Computed values

formula	case	theory	remark	result
bare Ru(0001) surface	surface Ru atom (bonded to 9 Ru, and to 2 C of the adsorbate; 0.1 Å above the adsorbate-free surface's top heavy atom; one of 2 alike) beside intact adsorbed C2H2, θ = 0.99 nm⁻²	RPBE ΔSCF on r2SCAN+rVV10 geometries	-	core-level Ru 3d5/2 binding energy (from the Fermi level, calibrated to one measured line) 279.86 eV; core-level Ru 3d5/2 binding-energy shift (relative to the substrate's own line) -0.13 eV
bare RuAl(110)	surface Ru atom (bonded to 6 Al and 4 Ru, and to O of the adsorbate; 0.1 Å above the adsorbate-free surface's top heavy atom) beside intact adsorbed N2O, coverage 1.00 per nm²	RPBE ΔSCF on r2SCAN+rVV10 geometries	its lab check passed, but had no case like this; its calibration, in a metal, may not carry over; at best metastable, as a reacted form is lower	core-level Ru 3d5/2 binding energy (from the Fermi level, calibrated to one measured line) 279.05 eV